Mg3SeTe2 in P3m1 by PET-OMAD-S+D3(BJ) (machine-learned potential) (remark: without LO-TO splitting) -> highest zone-center phonon 314 cm⁻¹
PtSeTe in #156 by optB88-vdW -> elastic constant C13 28.78 GPa, elastic constant C33 43.06 GPa, elastic constant C44 17.69 GPa, Poisson's ratio (Hill average) 0.287, longitudinal speed of sound in a polycrystal 2.936 km/s, transverse speed of sound in a polycrystal 1.604 km/s